First-principles data

At the r2SCAN level, the recoil ejection of SiCl from the surface of pristine Si(100) in the p(2×2) buckled-dimer reconstruction after an uptake of 1.7 Cl atoms nm⁻² (kick along the outward normal to the group SiCl as a whole, which has 3 Si-Si bonds to the surface and whose Si lies 1.93 Å below the highest atom, 1.18 nm² cell at 0 K) (remark: Bader's method divides the host's own bonds unreliably) shows a net atomic charge from Bader analysis of the Si atom about to be kicked of 0.75 e and a mean partial charge from Bader analysis on the silicon attached to it before momentum transfer of 0.19 e.